AgNCO (space group Pm), Pm order with 0% unlike pairs by LDA => N(E) within ~0.4 eV of E_F 0.149 states/eV per atom
ZrPd6Ga (space group Amm2), +1% biaxial strain in the (001) plane by PBEsol => N(E) within ~0.4 eV of E_F 0.497 states/eV per atom, elastic strain energy 2.853 meV/atom, average of the two in-plane principal stresses (tension taken as positive) 2.989 GPa
Bi2SbSe4 (space group Imma) by LDA => N(E) within ~0.4 eV of E_F 0.344 states/eV per atom
NiCoFe₂Ge₈ (space group Immm), +1.6% biaxial strain in the (010) plane by HSE06 => N(E) within ~0.4 eV of E_F 0.221 states/eV per atom, spin polarisation of the electronic states near the Fermi level -4.61 %, maximum local spin moment 1.705 μB